Computed values

compound, space group, case, method, remark, electron affinity [eV], measured
NbS2Cl2, C2/m, "sheet, 1 layer", HSE06, -, 3.60, -
(11-20)-oriented CuPt-ordered GaAlAs2 surface, -, 12.1 Å thick film, revPBE+D3(BJ), -, 4.09, -
BiTeI, -, "sheet, under +0.75% of biaxial strain in its plane", HSE06, doubtful, 4.15, -
Sn6TeSSe10, -, atomically thin sheet, r2SCAN, doubtful, 5.25, -
hexagonal GaS, -, "atomically thin sheet, 3-layer", LDA, -, 4.16, -
(010)-oriented Al5PAs4 surface, No. 8, 4.0 Å thick film, HSE06@PBE, -, 3.45, -
TiSnO4, I-4m2, "(100) surface, 7.7 Å film", HSE03, -, 4.03, -
(010)-oriented β-Ag2Te surface, No. 14, 6.6 Å thick film, LDA, -, 4.53, -
(100)-oriented rock-salt GeTe surface, -, 6.0 Å thick film, PBEsol, "doubtful: the cells may differ in a second way, such as a distortion that only some of them made, so their differences needn't come from the stated change", 3.49, "GeTe (R3m): electron affinity 4.2 eV (2e+20 carriers per cm³, from Al-Al2O3-GeTe junction, tunnelling)"
(110)-oriented cubic CdS surface, No. 216, 6.2 Å thick film, PBEsol, -, 4.12, CdS (P63mc): electron affinity 4.5 eV (n-type)
NaBiS2, R-3m, "(11-20) surface, 8.0 Å film", PBEsol, -, 2.99, -
(010)-oriented Li3Ga2AlO6 surface, No. 12, 4.3 Å thick film, PBE+D3(BJ), -, 3.18, -
(110)-oriented chalcopyrite MgSiN2 surface, No. 122, 8.1 Å thick film, PBEsol, -, 2.82, -
(11-20)-oriented wurtzite InN surface, -, 5.4 Å thick film, r2SCAN, -, 4.75, InN (P63mc): electron affinity 5.8 eV (approximate value)
C, -, "P substituting for C in a sheet, 12.5% P", revTPSS, -, 4.38, -
(11-20)-oriented Hg2STe surface, No. 160, 4.3 Å thick film, PBE, -, 3.90, -
(11-20)-oriented Al3NPAs surface, No. 156, 7.3 Å thick film, r2SCAN, -, 3.79, -
Bi2BrI5, -, atomically thin sheet, HSE06@PBE, doubtful, 3.70, -
(100)-oriented GaNbO4 surface, No. 119, 5.7 Å thick film, r2SCAN, -, 4.48, -
(001)-oriented ZrTiO4 surface, No. 12, 13.0 Å thick film, PBEsol, -, 3.66, -
(11-20)-oriented B2AsSb surface, No. 156, 5.3 Å thick film, HSEsol, "doubtful: the step to a band edge, which was taken from another method's bands, may not hold here", 5.25, -
Bi2O3, P-421c, "(001) surface, 11.1 Å film", PBEsol, -, 4.82, -
GaAlS3, C2/m, "(010) surface, 5.4 Å film", HSE06@PBE, "doubtful: the cells may differ in a second way, such as a distortion that only some of them made, so their differences needn't come from the stated change", 3.78, -
(11-20)-oriented CuGaS2 surface, No. 156, 7.5 Å thick film, LDA, -, 4.48, -
(11-20)-oriented CuPt-ordered InGaAs2 surface, -, 10.4 Å thick film, PBEsol+D3, -, 3.98, -
3R-MoS2, No. 160, "atomically thin sheet, 2-layer", LDA, doubtful, 4.47, MoS2 (P63/mmc): electron affinity 4 eV
(11-20)-oriented wurtzite HgS surface, -, 6.2 Å thick film, rSCAN, "doubtful: the cells may differ in a second way, such as a distortion that only some of them made, so their differences needn't come from the stated change", 3.56, -
SnSSe, No. 12, "atomically thin sheet, layer number N = 1", RPBE+D3, -, 5.03, -
(11-20)-oriented Si3C surface, No. 160, 3.4 Å thick film, LDA, -, 4.30, -
MoWTe4, C2/m, "sheet, 1 layer", r²SCAN+rVV10, -, 3.81, -
(010)-oriented GaAl3PSb3 surface, No. 8, 8.5 Å thick film, HSE06, -, 3.98, -
(111)-oriented fluorite CdF2 surface, -, 15.8 Å thick film, PBE, -, 5.23, "CdF2 (fluorite, Fm-3m): electron affinity 4 eV (single crystal, photoemission yield)"